## Sr<sub>2</sub>AlTaO<sub>6</sub> (strontium aluminum tantalate) (space group No. 123), initialized in form 2 of P4/mmm
GGA-PBEsol results
ΔE relative to P4/mmm (form 1): 8.47 meV atom⁻¹

## Y<sub>2</sub>Hf<sub>2</sub>Rh<sub>3</sub> (space group No. 166)
LDA results
remark: doubtful: it includes the strain energy of another functional's geometry
E<sub>f</sub>: -0.76 eV/atom